Calculated properties

With DFT (PBE), we obtain for a neutral In vacancy (V_In) (next to 2 As and 2 P) in In₂Ga₂P₃As in #25 (32-atom host supercell) (remark: doubtful) a net spin moment of the cell of 0.104 μB and a largest spin moment on one atom of 0.040 μB.

Calculations on a neutral Ge vacancy (V_Ge) (site 1 of 2) in Ge₂SiN₄ in #9 (28-atom host supercell) with DFT (PBEsol) yield a net spin moment of the cell of 4.001 μB and a largest spin moment on one atom of 0.492 μB.

With DFT (PBEsol), we obtain for a neutral Se vacancy in Sn2SeTe in R-3m (28-atom cell) a net spin moment of the cell of 0.073 μB and a largest spin moment on one atom of 0.004 μB.

With DFT (PBE), we obtain for a P-for-O substitution (P_O) (next to 1 W) in WMoO₆ in #103 (site fraction 1/24) (remark: doubtful: the moment doesn't fit the electron count, so bands are partly filled on this k-mesh) a net spin moment of the cell of 1.444 μB and a largest spin moment on one atom of 0.506 μB.

Calculations on Si₄O₇N in #1 (pair arrangement: intermediate) with r2SCAN meta-GGA yield a net spin moment of the cell of 2 μB and a largest spin moment on one atom of 0.552 μB.

With PW91, we obtain for a neutral Li vacancy (V_Li) (site 2 of 2) in Li₂TaNbO₆ in #146 (40-atom host supercell) a net spin moment of the cell of 1 μB and a largest spin moment on one atom of 0.067 μB.

Calculations on Sb substituting for Se in zinc-blende BeSe in F-43m (1 in 27) with PBE+D3(BJ) (remark: doubtful: the moment doesn't fit the electron count, so bands are partly filled on this k-mesh) yield a net spin moment of the cell of 0.778 μB and a largest spin moment on one atom of 0.096 μB.

Calculations on a neutral As vacancy (V_As) (site 1 of 5) in In₄AlAs₅ in #8 (30-atom host supercell) with DFT (PBE) (remark: doubtful: the moment doesn't fit the electron count, so bands are partly filled on this k-mesh) yield a net spin moment of the cell of 0.553 μB and a largest spin moment on one atom of 0.034 μB.

Calculations on a Ca-for-Sc substitution (Ca_Sc) (site 2 of 2) in Sc₄InN₅ in #166 (x_Ca = 25%) with optB88-vdW (remark: doubtful: a missing or small moment may come from starting with too little spin, or none) yield a net spin moment of the cell of 0.000 μB and a largest spin moment on one atom of 0.000 μB.

With PBE+U, we obtain for N substituting for O (site 1 of 4) in ZrTiO4 in C2/m (1 in 24) a net spin moment of the cell of 1 μB and a largest spin moment on one atom of 0.640 μB.

Calculations on a N-for-O substitution (N_O) (12-fold site) in La₂O₃ in #12 (biaxial ε∥ = -4.5% on (112̄0), doping level 1/15) with r2SCAN meta-GGA yield a net spin moment of the cell of 1 μB and a largest spin moment on one atom of 0.748 μB.

With DFT (PBE), we obtain for a P-for-O substitution (P_O) (next to 1 Si) in HfSiO₄ in #65 (x_P = 25%) a net spin moment of the cell of 0.925 μB and a largest spin moment on one atom of 0.361 μB.

With DFT (PBEsol), we obtain for O substituting for F (site 3 of 3) in Ba2HF3 in R3m (1 in 12) a net spin moment of the cell of 1 μB and a largest spin moment on one atom of 0.439 μB.

Calculations on a neutral Al vacancy (V_Al) (site 1 of 3) in InAl₅N₆ in #146 (24-atom host supercell) with DFT (PBEsol) yield a net spin moment of the cell of 3 μB and a largest spin moment on one atom of 0.256 μB.

With DFT (PBE), we obtain for a neutral Si vacancy (V_Si) (site 4 of 5) in GeSi₅N₈ in #6 (28-atom host supercell) a net spin moment of the cell of 4 μB.

Calculations on a Ge-for-Al substitution (Ge_Al) in In₂AlP₂As in #156 (site fraction 1/4) with DFT-LDA (remark: doubtful) yield a net spin moment of the cell of 0.001 μB and a largest spin moment on one atom of 0.000 μB.

With DFT-LDA, we obtain for an In-for-Sn substitution (In_Sn) (site 3 of 5) in CdSn₅S₆ in #6 (site fraction 1/10) (remark: doubtful) a net spin moment of the cell of 0.432 μB and a largest spin moment on one atom of 0.080 μB.

With DFT (PBEsol), we obtain for a neutral Sc vacancy (V_Sc) in ScInO₃ in #194 (30-atom host supercell) a net spin moment of the cell of 2.999 μB and a largest spin moment on one atom of 0.412 μB.

With DFT-LDA, we obtain for a neutral Hf vacancy (V_Hf) in HfNCl in #166 (biaxially strained by +1.6% in the (0001) plane (ordered-cell indices), supercell of 24 atoms) a net spin moment of the cell of 2 μB and a largest spin moment on one atom of 0.388 μB.

Calculations on a S-for-Br substitution (S_Br) in a sheet of InBiPBr (+2% in-plane biaxial strain, 11.1% S doping) with revTPSS (remark: doubtful) yield a net spin moment of the cell of 0.484 μB and a largest spin moment on one atom of 0.073 μB.

Calculations on Bi substituting for Ge in GeSiO4 in P21212 (1 in 4) with DFT-LDA (remark: doubtful) yield a net spin moment of the cell of 0.005 μB and a largest spin moment on one atom of 0.001 μB.

Calculations on a S-for-F substitution (S_F) in Ca₃PbF₈ in #221 (site fraction 1/16) with PBEsol+D3(BJ) yield a net spin moment of the cell of 1 μB and a largest spin moment on one atom of 0.448 μB.

With r2SCAN meta-GGA, we obtain for a N-for-O substitution (N_O) (next to 1 W) in tetragonal WO₃ in #130 (x_N = 8.33%) a net spin moment of the cell of 1 μB.

With DFT (PBE), we obtain for a C-for-N substitution (C_N) (site 3 of 3) in In₅AlN₆ in #115 (x_C = 8.33%) (remark: doubtful: the moment doesn't fit the electron count, so bands are partly filled on this k-mesh) a net spin moment of the cell of 0.710 μB and a largest spin moment on one atom of 0.274 μB.